Zr3AuO (P4/mmm)
functional: DFT-r2SCAN
calculated bandgap energy: 0.00 eV

calcite-type GaBO₃, start: r²SCAN
functional: GW (G0W0@r2SCAN)
calculated bandgap energy: 7.27 eV

CeAuSb (P63/mmc)
functional: DFT-HSE06
calculated bandgap energy: 0.00 eV

LaInS₂ (R3̄m)
functional: DFT-PBE
calculated bandgap energy: 1.64 eV